formula & space group & system & method & result \\
\hline
hexagonal Si2S & P63/mmc, no. 194 & (10-13) surface & r²SCAN+rVV10 & surface formation energy 0.33 J m⁻² \\
tetragonal CuNi3Fe4 & I4/mmm, no. 139 & (110) surface & r2SCAN & surface formation energy 2.43 J m⁻² \\
monoclinic NbCsO2F2 & Pc, no. 7 & (111) surface & r2SCAN & surface formation energy 0.48 J m⁻² \\
orthorhombic Zr2SrBaSeS5 & Pmc21, no. 26 & - & r²SCANh & high-frequency dielectric constant 7.70; lowest optical phonon frequency at Γ 45 cm^-1; highest zone-centre vibrational frequency including the LO shift 411 cm^-1 \\
monoclinic CrF2 & P21/c, no. 14 & - & r2SCAN & calculated Eg (direct) 1.54 eV \\
cubic Ni8TlF24 & Pm-3, no. 200 & - & r2SCAN & bulk modulus K 63 GPa \\
trigonal Ta2Ni4O9 & P-3c1, no. 165 & (10-11) surface & r²SCAN+U & surface formation energy 1.27 J m⁻² \\
orthorhombic BeZnO2 & Pna21, no. 33 & - & HSE06 & calculated band-gap energy 4.70 eV \\